r²SCAN gives neutral Li in an interstitial position in 3C-silicon carbide in F-43m, No. 216 (32 atoms per supercell) (remark: doubtful: the moment doesn't fit the electron count, so bands are partly filled on this k-mesh) a net spin moment of the cell of 0.778 μB and a largest spin moment on one atom of 0.011 μB.

GGA-PBEsol gives a neutral Mo-on-Se antisite defect (site 4 of 4) in Mo₃WSe₈ in Pmm2, No. 25 (24 atoms per supercell) a net spin moment of the cell of 2 μB and a largest spin moment on one atom of 1.990 μB.

rSCAN gives Mg substituting for Ga in β-HGaO2 in Pmn21 (1 in 8) a net spin moment of the cell of 1 μB and a largest spin moment on one atom of 0.230 μB.

revPBE+D3(BJ) predicts that a neutral missing Ge atom in GeSiN₂O in Cm, No. 8 (30 atoms per supercell) has a net spin moment of the cell of 4 μB and a largest spin moment on one atom of 1.062 μB.